Calculated properties

alpha-quartz SiO2 (P3221), Ga on Si's site next to S on O's site, charge +2, spin 1/2, about C1 symmetry, nucleus: O with 1 Si at 1.62 Å and 1 Ga at 1.75 Å, 2.78 Å from the atom with the most spin
functional: r2SCAN on HSE06 geometries
remark: in a test radical the isotropic part was over 25% off the all-electron value
¹⁷O isotropic hyperfine coupling constant: -22.8 MHz
electron–nuclear dipolar coupling constant T for ¹⁷O (A∥ = A_iso + 2T): -7.52 MHz

monoclinic ZrO2 (P21/c), La on Zr's site next to interstitial H, charge -1, spin 1/2, about C1 symmetry, nucleus: O with 4 Zr at 2.14 to 2.26 Å, 2.19 Å from the atom with the most spin
functional: r2SCAN on HSE06 geometries
remark: this charge is never the stable one; in a test radical the isotropic part was over 25% off the all-electron value
¹⁷O isotropic hyperfine coupling constant: -5.13 MHz
electron–nuclear dipolar coupling constant T for ¹⁷O (A∥ = A_iso + 2T): -6.40 MHz

tetragonal SrTiO3 (I4/mcm), Rh on Ti's site, charge +1, spin 1, about C1 symmetry, nucleus: O with 1 Ti at 1.92 Å, 1 Rh at 1.99 Å and 2 Sr at 2.71 Å, 1.99 Å from the atom with the most spin
functional: HSE06
remark: some of the distortion may be the host's own
¹⁷O isotropic hyperfine coupling constant: -0.10 MHz
electron–nuclear dipolar coupling constant T for ¹⁷O (A∥ = A_iso + 2T): -2.49 MHz
oxygen-17 quadrupole coupling constant (QCC): -5.58 MHz
asymmetry parameter of the electric-field-gradient (EFG) tensor: 0.13
∫(ρ↑ − ρ↓) dV over the atom's Voronoi cell: 0.018 electrons
N_p↑ − N_p↓ in the atom's PAW sphere: 0.012 electrons

HZO (Pc, #7), nearest-neighbor Si_Hf–La_Hf pair, polar orthorhombic phase, Hf and Zr in alternate (001) planes, charge 0, spin 1/2, about C1 symmetry, nucleus: O with 1 Si at 1.69 Å, 1 Zr at 2.26 Å and 1 La at 2.61 Å, 2.09 Å from the atom with the most spin
functional: PBEsol on HSE06 geometries
remark: a lower, rearranged state exists
¹⁷O isotropic hyperfine coupling constant: -61.3 MHz
electron–nuclear dipolar coupling constant T for ¹⁷O (A∥ = A_iso + 2T): -50.1 MHz
oxygen-17 quadrupole coupling constant (QCC): 5.90 MHz
∫(ρ↑ − ρ↓) dV over the atom's Voronoi cell: 0.314 electrons

m-hafnium oxide, nearest-neighbor Ti_Hf–Mg_Hf pair, charge -1, spin 1/2, about C1 symmetry, nucleus: O with 3 Hf at 2.05 to 2.19 Å, 2.61 Å from the atom with the most spin
functional: HSE06
remark: this charge is never the stable one
¹⁷O isotropic hyperfine coupling constant: -15.9 MHz
electron–nuclear dipolar coupling constant T for ¹⁷O (A∥ = A_iso + 2T): -11.8 MHz
∫(ρ↑ − ρ↓) dV over the atom's Voronoi cell: 0.067 electrons
s-orbital spin population in the atom's PAW sphere: 0.002 electrons
N_p↑ − N_p↓ in the atom's PAW sphere: 0.061 electrons

rutile titanium dioxide (P4₂/mnm, #136), Mo_Ti, charge +1, spin 1/2, about Cs symmetry, nucleus: O with 3 Ti at 1.95 Å, 5.44 Å from the atom with the most spin, mean of 2 alike
functional: DD-PBE0 on HSE06 geometries
remark: its structure isn't quite that of the measured centre
¹⁷O isotropic hyperfine coupling constant: -2.27 MHz
electron–nuclear dipolar coupling constant T for ¹⁷O (A∥ = A_iso + 2T): -0.05 MHz
oxygen-17 quadrupole coupling constant (QCC): 1.41 MHz
∫(ρ↑ − ρ↓) dV over the atom's Voronoi cell: 0.000 electrons

theta-Al2O3 (C2/m), Ga on Al's site next to N on O's site, charge 0, spin 1/2, on the Al site with 4 O at a mean 1.77 Å and the O site with 3 Al at a mean 1.79 Å, about C1 symmetry, nucleus: O with 3 Al at 1.75 to 1.88 Å, 2.72 Å from the atom with the most spin
functional: r2SCAN on HSE06 geometries
remark: in a test radical the isotropic part was over 25% off the all-electron value
¹⁷O isotropic hyperfine coupling constant: -2.80 MHz
electron–nuclear dipolar coupling constant T for ¹⁷O (A∥ = A_iso + 2T): -3.19 MHz

hexagonal La2O3 (P-3m1), Hf on La's site next to a vacancy of O, charge 0, spin 1/2, on the O site with 4 La at a mean 2.39 Å, about Cs symmetry, nucleus: O with 1 Hf at 2.04 Å and 3 La at 2.38 to 2.47 Å, 2.45 Å from the atom with the most spin, mean of 2 alike
functional: r2SCAN on HSE06 geometries
remark: this charge is never the stable one; in a test radical the isotropic part was over 25% off the all-electron value
¹⁷O isotropic hyperfine coupling constant: -2.82 MHz
electron–nuclear dipolar coupling constant T for ¹⁷O (A∥ = A_iso + 2T): -3.65 MHz